Calculations on Tl2Cd3(CN2)4 in No. 12 with DFT (r2SCAN) yield a net magnetization of 0.0 μB per atom. Calculations on CuMnTeO6 in No. 5 with r²SCAN+U yield a net magnetization of 0.2 μB per atom. Calculations on Cs2Ga2Se5 in No. 15 with DFT (PBE) yield a net magnetization of 0.0 μB per atom. With DFT (PBE), we obtain for K3Au2 in No. 62 a net magnetization of 0.0 μB per atom. With DFT (PBE), we obtain for CsGaCl4 (cesium tetrachlorogallate) in No. 125 a net magnetization of 0.0 μB per atom. With DFT (PBE), we obtain for Ta5Os3B4 in No. 47 a net magnetization of 0.0 μB per atom. Calculations on LuBiCl6 in No. 31 with r²SCAN+rVV10 yield a net magnetization of 0.0 μB per atom. With DFT (r2SCAN), we obtain for Cs3Ag2CrTe3 in No. 129 a net magnetization of 0.0 μB per atom. Calculations on Ti3WC4 in No. 221 with DFT (r2SCAN) yield a net magnetization of 0.0 μB per atom. Calculations on Bi4Si3O12 (bismuth orthosilicate) in No. 215 with DFT (PBE) yield a net magnetization of 0.0 μB per atom. Calculations on α-titanium(III) oxide with r²SCAN+rVV10 yield a net magnetization of 0.0 μB per atom. With DFT (r2SCAN), we obtain for LuCu4Ag in No. 216 a net magnetization of 0.0 μB per atom.